Crystal	Theory	Remark	Result
TaPt₃ on top of 6H-SiC(0001̄)	r2SCAN with HSE06 band edges	this method failed its lab check	Schottky barrier height for electrons 0.83 eV; Schottky barrier height for holes 2.08 eV
Si–a-Hf₀.₇Al₀.₃O₁.₃₅N₀.₃₄ interface	r2SCAN with hybrid band edges	a learned potential made the glass; this method failed its lab check	CBO (insulator relative to the semiconductor) 1.181 eV; VBO (hole barrier) 2.602 eV
cubic ScPtSb(110) covered by cubic ZrC(100)	r2SCAN+rVV10 with HSE06 band edges	this method failed a lab check: a barrier's change between two metals on one substrate	Schottky barrier height for electrons 0.69 eV; Schottky barrier height for holes 0.09 eV
Pnnm Pd2B(010) on I4mm BaSrTi2O6(100) [perovskite (110)]	r2SCAN+rVV10 with HSE06 band edges	this method failed a lab check: a barrier's change between two metals on one substrate	Schottky barrier height for electrons 0.24 eV; Schottky barrier height for holes 3.06 eV
RuO₂ on top of GaP(110)	r2SCAN with HSE06 band edges	this method failed a lab check: a barrier's change between two contacts on one III–V crystal; this method failed a lab check: a barrier's change between two nitrides or other such compounds on Si or Ge	Schottky barrier height for electrons 1.23 eV; Schottky barrier height for holes 1.01 eV
Pd(111) bonded to zircon-type HfSiO₄(100)	r2SCAN+rVV10 with HSE06 band edges	-	Schottky barrier height for electrons 3.26 eV
Ru(0001) bonded to fluorite-type PbF₂(111)	r2SCAN+rVV10 with HSE06 band edges	-	Schottky barrier height for electrons 2.43 eV
ScGa on 6H-SiC(0001)	r2SCAN with HSE06 band edges	this method failed its lab check	Schottky barrier height for electrons 1.02 eV; Schottky barrier height for holes 1.89 eV
AuGa₂ on top of Si(110)	r2SCAN with HSE06 band edges	this method failed its lab check	Schottky barrier height for electrons 0.67 eV; Schottky barrier height for holes 0.45 eV
TiAl on top of Ga₂AsP(001)	r2SCAN with HSE06 band edges	this method failed a lab check: a barrier's change between two contacts on one III–V crystal; this method failed a lab check: a barrier's change between two nitrides or other such compounds on Si or Ge	Schottky barrier height for electrons 0.75 eV; Schottky barrier height for holes 1.06 eV
Pmmn CuTe(001) on F-43m CdSe(110)	r2SCAN+rVV10 with HSE06 band edges	this method failed a lab check: a barrier's change between two metals on one substrate	Schottky barrier height for electrons 0.23 eV; Schottky barrier height for holes 1.16 eV
Pt₃Sn(111) bonded to zircon-type HfSiO₄(100)	r2SCAN+rVV10 with HSE06 band edges	-	Schottky barrier height for electrons 3.22 eV
orthorhombic CaSc₂O₄(101) covered by orthorhombic MoP₂(010)	r2SCAN+rVV10 with HSE06 band edges	this method failed a lab check: a barrier's change between two metals on one substrate	Schottky barrier height for electrons 1.34 eV; Schottky barrier height for holes 3.86 eV
Mg on top of AlAs(110)	r2SCAN with HSE06 band edges	this method failed a lab check: a barrier's change between two contacts on one III–V crystal; this method failed a lab check: a barrier's change between two nitrides or other such compounds on Si or Ge	Schottky barrier height for electrons 0.82 eV; Schottky barrier height for holes 1.17 eV
orthorhombic GeSe(100) covered by CaCu5-type ThIr₅(0001)	r2SCAN+rVV10 with HSE06 band edges	this method failed a lab check: a barrier's change between two metals on one substrate	Schottky barrier height for electrons 0.56 eV; Schottky barrier height for holes 0.77 eV
ferroelectric orthorhombic HfO₂(100) covered by α-Ti₂Se(100)	r2SCAN+rVV10 with HSE06 band edges	this method failed a lab check: a barrier's change between two metals on one substrate	Schottky barrier height for electrons 1.31 eV; Schottky barrier height for holes 4.73 eV